PBEsol predicts that a rhenium dopant on a vanadium site in trigonal CV₂ (P3̄m1) (1-in-18 replacement) has a ΔE_sub of 0.34 eV.
PET-OMat-S (machine-learned potential) predicts that S substituting for Te in Cd2HgSe2Te (P3m1) (1 in 4) has a ΔE_sub of -0.13 eV.
r2SCAN predicts that a gold dopant on a tin site in hexagonal Ni₃Sn (P6₃/mmc) (1-in-6 replacement) has a ΔE_sub of 1.18 eV.
WC gives C substituting for N in In5N2As3 (Cm) (1 in 6) (remark: doubtful: it includes the strain energy of another functional's geometry) a ΔE_sub of 2.26 eV.
r2SCAN predicts that a lead dopant on a tin site in tetragonal SnGe₂As₄ (P4̄2m) (1-in-4 replacement) has a ΔE_sub of 0.51 eV.
r²SCAN+D3(BJ)-ATM gives a tellurium dopant on an arsenic site in trigonal SrCaCu₂As₂ (P3̄m1) (1-in-8 replacement) a ΔE_sub of 0.67 eV.
HSE06 gives Al substituting for Ge in IrNiGe2Si2 (R-3m) (1 in 8) a ΔE_sub of -0.99 eV.
r2SCAN predicts that a chromium dopant on a molybdenum site (site 1 of 2) in monoclinic Ta₄NbMo₂C₇ (Cm) (1-in-6 replacement) has a ΔE_sub of -0.14 eV.
vdW-DF-cx predicts that Sr substituting for La in LaCoIn5 (P4/mmm) (1 in 4) (remark: doubtful: it includes the strain energy of another functional's geometry) has a ΔE_sub of 0.54 eV.
r2SCAN predicts that a silver dopant on a molybdenum site in wolframite-type MgMoO₄ (1-in-4 replacement) has a ΔE_sub of 12.24 eV.
vdW-DF2 gives Cs substituting for Rb in Rb2VF4 (I4/mmm) (1 in 8) (remark: doubtful: it includes the strain energy of another functional's geometry) a ΔE_sub of 0.00 eV.
rVV10 gives Au substituting for Sb in tetradymite-type Sb2SeTe2 (R-3m) (1 in 14) a ΔE_sub of 1.29 eV.
HSE06 gives a zinc dopant on an indium site (site 2 of 5) in triclinic In₅Al₂P₇ (P1) (1-in-10 replacement) a ΔE_sub of 1.06 eV.
r²SCAN+SOC predicts that a cadmium dopant on a silver site in tetragonal PtPd₉Ag₂ (P4/mmm) (1-in-4 replacement) (remark: doubtful: it includes the strain energy of another functional's geometry) has a ΔE_sub of -1.08 eV.
vdW-DF-cx predicts that a tantalum dopant on a titanium site in hexagonal Ti₃Rh₂In₃ (P6̄2m) (1-in-9 replacement) (remark: doubtful: it includes the strain energy of another functional's geometry) has a ΔE_sub of 1.00 eV.
PBEsol gives a calcium dopant on a copper site (site 2 of 2) in kesterite Cu₂ZnGeTe₄ (1-in-8 replacement) a ΔE_sub of -1.51 eV.